Computed values

At the DFT-LDA level, rhombohedral LuAP (LuAlO3) in No. 148 (compare: mixture) shows a V0 (LDA) of 10.82 Å3/atom and a formation energy in the local density approximation of -3.649 eV atom⁻¹.
At the r2SCAN meta-GGA level, orthorhombic Ca2La2O5 in No. 63 shows a volume of 15.7 Å3/atom.
At the r2SCAN+U+rVV10 fit to orders, Monte Carlo level, Tl2NiMnCl6 in P4/mmm shows a Néel temperature TN from a fit to the energies of magnetic orderings of 249 K.
According to DFT (PBE), orthorhombic Ti2NiCu in No. 51 has a magnetic moment per atom of 0.00 μB/atom.